DFT (PBE) predicts that FeNb2P3 (space group R-3c, no. 167) has a mass per unit volume of 6.16 g/cm³, an energy relative to competing phases of 281 meV atom⁻¹, an E_coh of 5.51 eV/atom and a N(EF) of 0.78 per eV per atom.
DFT (PBE) gives AuPtLa (space group C2/m, no. 12) a mass per unit volume of 12.66 g/cm³, an energy relative to competing phases of 8 meV atom⁻¹, an E_coh of 5.21 eV/atom and a N(EF) of 0.56 per eV per atom.